Simulation summary

tetragonal Mn2AlGe in I4mm, [110] axis strained uniaxially by +2%
functional: hybrid DFT (HSE06)
remark: doubtful: the average over energy may be far from the value at the Fermi level itself, and can even change the other way
density of electronic states g(E) within roughly 0.2 eV on either side of the Fermi level: 0.246 states/eV per atom

orthorhombic B4PN3 in Imm2
functional: r²SCAN+rVV10
E_form: -0.76 eV atom⁻¹